According to PBEsol, Ga8Sb7P (P3m1) has a formation energy referenced to the P63mc phases of GaP and GaSb of 21.22 meV per atom.